Simulation summary

formula & space group & case & functional & remark & result & experiment \\
\hline
PbWO$_4$ & C2/c & neutral antisite W on the Pb sublattice, simulation box of 24 atoms & DFT (LDA) & doubtful & largest local spin magnetic moment μ$_{spin}$ 1.004 μB & - \\
Hf$_5$ZrAlGaN$_2$ & Cm & - & DFT-PBE & - & average DOS within approximately ±0.4 eV of the Fermi level 0.501 states/eV per atom & - \\
ScAlN$_2$ & Cm & substitutional Ge on the Al site (site 1 of 2), 1 of 9 replaced & DFT-PBE & - & substitution energy 3.54 eV & - \\
AuCuSn$_2$ & Pnnm & - & DFT-PBE & - & bulk modulus B$_0$ 75 GPa & - \\
Ge$_2$Sb$_2$Te$_5$ & Cm & (010) face, 9.0 Å thick & DFT (LDA) & doubtful: it includes the strain energy of another functional's geometry & surface energy per unit area 0.29 J/m^2 & - \\
K3P & P63/mmc & (0001) surface, 15.2 Å film & DFT-PBEsol & doubtful: it includes the strain energy of another functional's geometry & surface energy per unit area 0.24 J/m^2 & - \\
face-centered cubic Au & - & (111) face, 4.7 Å thick & EAM (force field) & - & surface energy per unit area 0.51 J/m^2 & Au (fcc, Fm-3m): mean surface energy = 1.4 J/m² (solid surface tension) \\
chalcopyrite-type CuPN$_2$ & - & - & DFT (LDA) & - & volume 9.3 Å^3/atom & - \\